Computed values

When InAl3As4 [P-43m, no. 215] is calculated with DD-r²SCANH with spin-orbit coupling, the calculated band gap Eg is 2.26 eV. When Rb2Se2 [P-62m, no. 189] is calculated with r²SCAN+rVV10, the ρ_calc is 3.58 g/cm^3, the energy above the convex hull of competing phases is 14 meV/atom and the cohesive energy is 2.87 eV/atom. When a (10-1)-oriented NbS3-HP surface [P2_1/m, no. 11] is calculated with rev-vdW-DF2, the surface formation energy is 0.19 J/m^2. We ran HSE06 with spin-orbit coupling on YScSe2 [R3m] and found that its decrease in the HSE06 bandgap on including SOC is 0.00 eV. We ran hybrid DFT (HSE06) on BaUSi2O8 [Cmcm, no. 63] and found that its calculated Eg (direct) is 4.69 eV. When ScZr2N2 [Immm, no. 71] is calculated with DFT (r2SCAN), the shear elastic modulus is 99 GPa and the E is 246 GPa. When a (11-1)-oriented Zr2TiSnO8 surface [P2, no. 3] is calculated with DFT (r2SCAN), the surface formation energy is 1.28 J/m^2. When Ag in an interstitial position in Fe3Al2Si3 [P-1, no. 2] is calculated with r²SCAN, against HSE06's band edges, the position of the defect's donor level below E_CBM is 0.51 eV and the deepest defect level measured from the nearest band edge is 0.49 eV. We ran DFT (r2SCAN) on defect chalcopyrite HgGa2S4 [I-4, no. 82] and found that its r2SCAN high-frequency relative permittivity is 6.06. We ran DFT (r2SCAN) on Er2Pd5Au5 [C2/m, no. 12] and found that its volume per atom is 17.3 Å3/atom. We ran DFT (r2SCAN) on a (21-31)-oriented MgAg6Zn6 surface [R-3, no. 148] and found that its surface formation energy is 0.88 J/m^2. We ran DFT (r2SCAN) on the neutral C vacancy in Mo2BC [Cmcm, no. 63] and found that its change in total supercell magnetisation on introducing a vacancy is 0.00 μ_B.